Simulation summary

Q: What does EAM (force field) give for Co2Pd3Pt3 (space group Fmmm)?
A: The elastic-constant Debye temperature T_D is 307.4 K.

Q: What does HSE06 give for AlVO4 (aluminium vanadate) (space group F-43m) (+2% biaxial strain in the (001) plane, other dimensions held)?
A: The calculated E_g is 4.9 eV.